- rutile tin(IV) oxide (No. 136), iridium on the tin site, minimum-energy configuration at every charge state: r2SCAN (remark: not checked against measurements) relaxation volume (charge +1, Fermi level at the valence band top) -4.9 Å³, relaxation volume (charge +1, Fermi level at the conduction band bottom) 3.7 Å³
- c-boron monoarsenide, silicon–silicon defect pair (Si_B–Si_B), minimum-energy configuration at every charge state: HSE06 (remark: the pair may not be bound; not checked against measurements) relaxation volume (charge +1, Fermi level at the valence band top) 26.8 Å³, relaxation volume (charge +1, Fermi level at the conduction band bottom) 25.7 Å³, slope of the formation energy with tensile biaxial strain in the (001) plane (charge +1, Fermi level at the valence band top, minimum over orientations) -388 meV/%, slope of the formation energy with tensile biaxial strain in the (001) plane (charge +1, Fermi level at the valence band top, maximum over orientations) -337 meV/%, slope of the formation energy with tensile strain under uniaxial stress along [110] (charge +1, Fermi level at the valence band top, minimum over orientations) -196 meV/%, slope of the formation energy with tensile strain under uniaxial stress along [110] (charge +1, Fermi level at the valence band top, maximum over orientations) -135 meV/%
- m-zirconium(IV) oxide, chlorine–silicon defect pair (Cl_O–Si_Zr), minimum-energy configuration at every charge state: HSE06 (remark: not checked against measurements) relaxation volume (charge -1, Fermi level at the valence band top) 4.7 Å³, relaxation volume (charge -1, Fermi level at the conduction band bottom) 5.3 Å³, slope of the formation energy with tensile biaxial strain in the (001) plane (charge -1, Fermi level at the valence band top) -119 meV/%, slope of the formation energy with tensile strain under uniaxial stress along [100] (charge -1, Fermi level at the valence band top) -23 meV/%
- CoAl (Pm-3m), Br migration by the interstitial mechanism, at the highest saddle for diffusion in three dimensions, Br next to 2 Co and 3 Al, host Al displaced off the lattice sites: r2SCAN (remark: run without spin, though r2SCAN would give the crystal moments; rough, from a coarse k-mesh) relaxation volume 33.0 Å³
- ferroelectric orthorhombic hafnium(IV) oxide, strontium–yttrium defect pair (Sr_Hf–Y_Hf), minimum-energy configuration at every charge state: r2SCAN (remark: not checked against measurements) relaxation volume (charge -1, Fermi level at the valence band top) 20.5 Å³, relaxation volume (charge -1, Fermi level at the conduction band bottom) 18.7 Å³, slope of the formation energy with tensile biaxial strain in the (001) plane (charge -1, Fermi level at the valence band top) -330 meV/%, slope of the formation energy with tensile strain under uniaxial stress along [100] (charge -1, Fermi level at the valence band top) -109 meV/%
- Si2N2O (disilicon dinitride oxide) (No. 36), argon in an interstitial position, in the most stable geometry along its diffusion pathway: r2SCAN (remark: not checked against measurements) relaxation volume (charge 0) 15.7 Å³
- InP (indium monophosphide), carbon–selenium defect pair (C_P–Se_P), minimum-energy configuration at every charge state: DD-r2SCAN relaxation volume (charge 0) -14.6 Å³, slope of the formation energy with tensile biaxial strain in the (001) plane (charge 0, minimum over orientations) 54 meV/%, slope of the formation energy with tensile biaxial strain in the (001) plane (charge 0, maximum over orientations) 62 meV/%, slope of the formation energy with tensile strain under uniaxial stress along [110] (charge 0, minimum over orientations) 21 meV/%, slope of the formation energy with tensile strain under uniaxial stress along [110] (charge 0, maximum over orientations) 32 meV/%
- HfZrO4 (hafnium zirconate) (No. 7), nitrogen–titanium defect pair (N_O–Ti_Hf), chemically ordered alloy, most stable configuration at every charge state: HSE06 (remark: not checked against measurements) relaxation volume (charge -1, Fermi level at the valence band top) -1.2 Å³, relaxation volume (charge -1, Fermi level at the conduction band bottom) -3.0 Å³, slope of the formation energy with tensile biaxial strain in the (001) plane (charge -1, Fermi level at the valence band top) 37 meV/%, slope of the formation energy with tensile strain under uniaxial stress along [100] (charge -1, Fermi level at the valence band top) 19 meV/%
- Ge (germanium), phosphorus–antimony defect pair (P_Ge–Sb_Ge), minimum-energy configuration at every charge state: HSE06 relaxation volume (charge 0) 8.1 Å³, slope of the formation energy with tensile biaxial strain in the (001) plane (charge 0) -47 meV/%, slope of the formation energy with tensile strain under uniaxial stress along [110] (charge 0, minimum over orientations) -52 meV/%, slope of the formation energy with tensile strain under uniaxial stress along [110] (charge 0, maximum over orientations) 6 meV/%
- beta-gallium sesquioxide, calcium–zirconium defect pair (Ca_Ga–Zr_Ga), minimum-energy configuration at every charge state: HSE06 (remark: not checked against measurements) relaxation volume (charge +1, Fermi level at the valence band top) 21.9 Å³, relaxation volume (charge +1, Fermi level at the conduction band bottom) 29.3 Å³
- W (wolfram), niobium–vacancy pair (Nb_W–V_W), in the most stable geometry along its diffusion pathway: PBEsol (remark: this method missed its lab check) relaxation volume -3.9 Å³
- bixbyite yttrium sesquioxide, germanium–hydrogen defect pair (Ge_Y–H_i), minimum-energy configuration at every charge state: r2SCAN (remark: the pair may not be bound; not checked against measurements) relaxation volume (charge -2, Fermi level at the valence band top) 10.6 Å³, relaxation volume (charge -2, Fermi level at the conduction band bottom) 1.9 Å³, slope of the formation energy with tensile biaxial strain in the (001) plane (charge -2, Fermi level at the valence band top, minimum over orientations) -119 meV/%, slope of the formation energy with tensile biaxial strain in the (001) plane (charge -2, Fermi level at the valence band top, maximum over orientations) -80 meV/%, slope of the formation energy with tensile strain under uniaxial stress along [110] (charge -2, Fermi level at the valence band top, minimum over orientations) -76 meV/%, slope of the formation energy with tensile strain under uniaxial stress along [110] (charge -2, Fermi level at the valence band top, maximum over orientations) 12 meV/%